- monoclinic HfO2(001) after amination, with bridge-bonded NH2 at 3.8 nm⁻² and bridge-bonded OH at 3.8 nm⁻², Sn atom (in C8H25N4Sn; bonded to 4 N, and to N of the surface) of reacted Sn(NMe2)4 (turned into C8H25N4Sn (with H from the slab, on Hf and N)), coverage 0.95 per nm²: r2SCAN ΔSCF on r2SCAN+rVV10 geometries (remark: not checked against measurements; the surface is metastable, as it has a lower form; other products may be lower) ΔE_B(Sn 3d5/2) relative to Sn bonded to 4 N in gas-phase TDMASn -0.82 eV, initial-state part of the Sn 3d5/2 shift (relative to Sn bonded to 4 N in gaseous Sn(NMe2)4) 0.17 eV, final-state (screening) part of the Sn 3d5/2 shift (relative to Sn bonded to 4 N in gaseous Sn(NMe2)4) -0.99 eV
- hydroxylated rutile SnO2(110) slab, 4.7 terminal OH and 4.7 μ-OH per nm², Sn atom (in C4H12N2Sn; bonded to 2 N, and to 2 O of the surface) of the adsorbed product of the step O-H* + O-Sn(NMe2)3* → (O)2Sn(NMe2)2* + HNMe2 (earlier: Sn(NMe2)4 binds at O-H and loses NMe2 as HNMe2), coverage 0.78 per nm²: HSE06 ΔSCF on r2SCAN+rVV10 geometries (remark: not checked against measurements; the product may have lower forms) ΔE_B(Sn 3d5/2) relative to Sn bonded to 4 N in gas-phase TDMASn 0.85 eV